Computed values

Calculations on Pt₃PdV₂(110) surface (space group Pmm2, no. 25) (Pt3PdV2 termination above Pt3PdV2) with r2SCAN yield an average surface stress (fxx + fyy)/2 (positive in tension) of 1.9 N/m.

With r2SCAN, we obtain for the (131) surface of Hf5NbC6 (space group C2/m) (ending in Hf5NbC6 over Hf5NbC6) an average surface stress (fxx + fyy)/2 (positive in tension) of 3.2 N/m.

Calculations on the (001) facet of NbO₂ (niobium(IV) oxide) (space group C2/m, no. 12) (O termination above Nb) with r2SCAN yield an average surface stress (fxx + fyy)/2 (positive in tension) of 0.5 N/m.

With r2SCAN, we obtain for the (10-10) surface of Sc2Fe3Al (space group P63/mmc) (ending in Sc2Fe over 2 Fe) an average surface stress (fxx + fyy)/2 (positive in tension) of 0.1 N/m.

With r²SCAN+rVV10, we obtain for the (30-1) surface of Cd2Zn2Te3Se (space group C2) (ending in ZnTe over Cd2TeSe) an average surface stress (fxx + fyy)/2 (positive in tension) of 0.3 N/m.

With r2SCAN, we obtain for TiGe₂O₆(100) surface (space group C2/c, no. 15) (a half layer of O termination above Ge, a half layer of O and O) an average surface stress (fxx + fyy)/2 (positive in tension) of -0.7 N/m.

With r2SCAN, we obtain for the (110) surface of Hf5Te4 (space group I4/m) (ending in Te over Hf) an average surface stress (fxx + fyy)/2 (positive in tension) of -0.7 N/m.

With r²SCAN+rVV10, we obtain for the (100) surface of Cu2HgSiTe2Se2 (space group C2) (ending in half a plane of Cu over Te) an average surface stress (fxx + fyy)/2 (positive in tension) of 0.2 N/m.

With r2SCAN, we obtain for Zn₅Dy(101̄1) surface (space group P6/mmm, no. 191) (a half layer of Zn termination above Zn and DyZn₂) an average surface stress (fxx + fyy)/2 (positive in tension) of 1.4 N/m.

Calculations on VMg₄N₄(010) surface (space group P1̄, no. 2) (Mg termination above Mg and 2 N) with r2SCAN yield an average surface stress (fxx + fyy)/2 (positive in tension) of 1.6 N/m.

With r2SCAN, we obtain for CsCl-type HgHo(110) surface (HgHo termination above HgHo) an average surface stress (fxx + fyy)/2 (positive in tension) of 1.4 N/m.

Calculations on the (0001) surface of CaAg4Sb2 (space group R-3m) (ending in Ag over Ag and Sb) with r2SCAN yield an average surface stress (fxx + fyy)/2 (positive in tension) of -0.7 N/m.

Calculations on Al₂₄Pt₉Er₄(100) surface (space group P1̄, no. 2) (Al termination above ErPt₃Al₇) with r2SCAN yield an average surface stress (fxx + fyy)/2 (positive in tension) of 2.2 N/m.

Calculations on Sn₄Ni₃(100) surface (space group C2/m, no. 12) (a half layer of Ni termination above Sn) with r2SCAN yield an average surface stress (fxx + fyy)/2 (positive in tension) of 0.8 N/m.

With r2SCAN, we obtain for the (001) facet of ZrGe₂ (zirconium digermanide) (space group Cmcm, no. 63) (ZrGe₂ termination above ZrGe₂) an average surface stress (fxx + fyy)/2 (positive in tension) of 2.0 N/m.

Calculations on Ni₂LaGe₂(001) surface (space group I4/mmm, no. 139) (a half layer of La termination above Ge) with r2SCAN yield an average surface stress (fxx + fyy)/2 (positive in tension) of 1.2 N/m.

Calculations on the (101) surface of stannite Cu2ZnGeSe4 (space group I-42m) (ending in half a plane of Zn over Se) with r2SCAN yield an average surface stress (fxx + fyy)/2 (positive in tension) of -0.3 N/m.

With r2SCAN, we obtain for orthorhombic Al₆Mn(111) surface (Al termination above Al and Al) an average surface stress (fxx + fyy)/2 (positive in tension) of 0.9 N/m.

Calculations on Pd₃Ge(001) surface (space group Cmcm, no. 63) (Pd termination above PdGe) with r2SCAN yield an average surface stress (fxx + fyy)/2 (positive in tension) of 0.5 N/m.

With r2SCAN, we obtain for the (11-20) surface of BaTaS3 (space group P63/mmc) (ending in half a plane of S over BaTaS) an average surface stress (fxx + fyy)/2 (positive in tension) of -0.1 N/m.

Calculations on Pb₂Pt₃Se₂(130) surface (space group Cmcm, no. 63) (Se (out of Pt₂Se) termination above Pt, Pb, 2 Pt (out of Pt₂Se) and Se) with r2SCAN yield an average surface stress (fxx + fyy)/2 (positive in tension) of 0.4 N/m.

Calculations on Cu₃Ag₄F₁₀(102) surface (space group I4/mmm, no. 139) (CuF₂ termination above AgF, AgF, CuF₂ and AgF) with r2SCAN yield an average surface stress (fxx + fyy)/2 (positive in tension) of 0.5 N/m.

Calculations on Pt₃Ba(0001) surface (space group R3̄m, no. 166) (a half layer of Ba termination above Pt) with r2SCAN yield an average surface stress (fxx + fyy)/2 (positive in tension) of 0.7 N/m.

With r2SCAN, we obtain for Rh₅Sr₂B₄(010) surface (space group Fmmm, no. 69) (a half layer of Sr₂Rh termination above 2 B) an average surface stress (fxx + fyy)/2 (positive in tension) of 0.8 N/m.